Computed values

[GGA-PBE] K₂MgZnF₆ in Fm3̄m (remark: doubtful): harmonic mean of the directional hole effective masses = 4.497 m₀
[r²SCAN] K₂AgBiCl₆ in Fm3̄m: harmonic mean of the directional hole effective masses = 0.413 m₀
[GGA-PBEsol] rock-salt cesium fluoride in Fm3̄m, under an applied pressure of 1 GPa: harmonic mean of the directional hole effective masses = 1.696 m₀, VRH shear modulus G = 11.62 GPa, aggregate Young's modulus Y (VRH) = 31.00 GPa, elastic tensor component C11 = 61.62 GPa, elastic tensor component C12 = 15.96 GPa; vs measured: CsF (Fm-3m) at ambient pressure: C12 12.45 GPa (300 K); CsF (NaCl structure, Fm-3m) at ambient pressure: shear modulus 9.61 GPa (polycrystal, 298 K, Voigt-Reuss-Hill average of single-crystal constants, from single-crystal elastic constants), Young's modulus 25.41 GPa (polycrystal, 298 K, Voigt-Reuss-Hill average of single-crystal constants, from single-crystal elastic constants), C11 44.06 GPa (single crystal, 298 K, adiabatic, ultrasonic)
[DFT-LDA] ceria (cerium dioxide), under biaxial strain of +2.25% in the (001) plane, other dimensions fixed: harmonic mean of the directional hole effective masses = 1.453 m₀
[GGA-PBEsol] InGaN₂ in R3m, same cell size and shape as InAlN₂: harmonic mean of the directional hole effective masses = 0.138 m₀
[PBEsol+SOC] antifluorite sodium selenide, under an applied pressure of 1 GPa: harmonic mean of the directional hole effective masses = 0.697 m₀
[GGA-PBEsol] rock-salt barium sulphide: harmonic mean of the directional hole effective masses = 0.550 m₀, VRH shear modulus G = 26.08 GPa, aggregate Young's modulus Y (VRH) = 65.95 GPa, elastic tensor component C11 = 104.8 GPa, elastic tensor component C12 = 17.61 GPa
[GGA-PBEsol] NaCl-type strontium sulphide, +2.4% axial strain along [111] at fixed cross-section: harmonic mean of the directional hole effective masses = 0.521 m₀, ΔE vs. the undeformed cell = 3.929 meV per atom, stress along the uniaxial loading direction (positive for tension) = 2.075 GPa